Calculated properties

## α-cristobalite SiO₂(101) slab terminated by 4.9 single Si–OH groups per nm² of surface, etch step (*O)2SiF2 + HCOOH(g) → (*O)SiF2(OCHO) + *OH (HCOOH breaking the Si-O back bond; once the site has reacted with 1 HF), cell area 1.63 nm²
r2SCAN+rVV10 results
remark: not checked against measurements
adsorption energy before reaction (negative if bound): -0.67 eV
reaction energy (from the separated reactants to the product): 0.00 eV
reaction energy (from the separated reactants to the product, at the best site found): -0.10 eV

## Si(100)-(2×1), with one Cl on each dimer atom, etch step (*Si)2SiCl2 + Cl(g) → (*Si)SiCl3 + *Si• (Cl• breaking the Si-Si back bond; once the site has reacted with 1 Cl2), 1.18 nm² cell
r2SCAN+rVV10 results
remark: not checked against measurements; includes the strain of a crowded layer; without the halogen atom's spin-orbit coupling
adsorption energy before reaction (negative if bound): -0.44 eV